TaZrC (P3m1), on the lattice of HfZrC by PET-OMAD-S (machine-learned potential) (remark: without LO-TO splitting) -> highest optical phonon frequency at Γ 591 cm^-1
dihafnium silicide (I4/mcm) by hybrid DFT (HSE06) -> heat of formation -0.81 eV atom⁻¹ [lab value: formation enthalpy -190 kJ/mol (298 K)]
Zn4SSe2Te (Pmm2), +1.2% shear strain between [100] and [010] by PET-MAD-S 1.6 (machine-learned potential) -> min. optical phonon freq. at Γ (imag. as negative) 55.82 cm^-1
Al1 Ge2 Ni1 Sr1 (I4mm) by DFT-PBEsol -> heat of formation -0.48 eV atom⁻¹
Ta4NbW (C2/m), +1.6% biaxial strain in the (010) plane by DFT (r2SCAN) -> N(E) within ~0.2 eV of E_F 1.132 states/eV per atom, ΔE vs. the undeformed cell 8.563 meV per atom, average in-plane stress (tensile positive) 4.468 GPa
Ag1 S4 Sr2 Y1 (P2/m), using the Sr2YAgSe4 cell parameters by DD-RSH-CAM -> computed E_gap 2.88 eV
Ag4 Au1 Sn1 (C2) by hybrid DFT (HSE06) -> heat of formation -0.05 eV atom⁻¹
Cs1 Nd1 S2 (P6_3/mmc), external pressure of 2 GPa by Hartree-Fock -> largest on-site spin moment 3.010 μ_B
Bi2 Pt1 Zr6 (P-62m) by hybrid DFT (HSE06) -> N(E) within ~0.4 eV of E_F 0.506 states/eV per atom, G_VRH 64.97 GPa, Young's modulus (Voigt–Reuss–Hill average) 165.0 GPa, C11 205.5 GPa, C12 86.70 GPa, C13 80.09 GPa
Ag2Ga2S3Se (R3m) by r2SCAN+rVV10 (remark: doubtful: it includes the strain energy of another functional's geometry) -> heat of formation -0.19 eV atom⁻¹
Ag1 Al1 F6 Tl2 (Fm-3m) by hybrid DFT (HSE06) (remark: without LO-TO splitting) -> highest optical phonon frequency at Γ 543 cm^-1
Cs1 Li4 Rb1 Sb2 (Pmm2) by DFT (r2SCAN) -> computed E_gap 1.17 eV
ordered TiSe1.25Te0.75 (P3m1), using the Mo4Se5Te3 cell parameters by hybrid DFT (HSE06) -> computed E_gap 0.00 eV
Au3 Ba1 Si1 (R3m) by BEEF-vdW -> heat of formation -0.56 eV atom⁻¹
Pb3 S4 Sr1 (Pm-3m) by PET-OMAD-S (machine-learned potential) -> heat of formation -0.98 eV atom⁻¹
ordered Sn0.5Si0.5O2 (Cmmm), (001) biaxial strain, ε = -4.5% by DFT-PBEsol -> volume 9.4 Å³ per atom
Cu1 In1 Pd2 (I4/mmm) by PET-OMat-S (machine-learned potential) -> volume 15.7 Å³ per atom
Bi1 Mg4 N6 P1 (Cm) by DFT (r2SCAN) -> min. optical phonon freq. at Γ (imag. as negative) 150.4 cm^-1, average high-frequency dielectric constant 5.187, n_avg (long-wavelength limit, mean over directions) 2.277
Al2 As4 Ca3 (C2/c), (010) biaxial strain, ε = -2.4% by SCAN+rVV10 -> computed E_gap 1.26 eV
C1 Ga1 Ta2 (R3m) by DFT-PBEsol -> θ_D^el 427.3 K
Nb2WAl3 (R-3m) by DFT-PBEsol -> bulk elastic modulus 178 GPa
Al1 Bi1 Se1 (P2_1/m), -2.4% [010] uniaxial strain by rVV10 -> volume 30.3 Å³ per atom
As2 Ga3 Sb1 (P3m1), using the In3As2Sb cell parameters by DFT (LDA) -> N(E) within ~0.2 eV of E_F 0.077 states/eV per atom
C1 Hf2 N2 Zr1 (P3m1), +3% [11-20] uniaxial strain by SevenNet-l3i5 (machine-learned potential) -> volume 12.4 Å³ per atom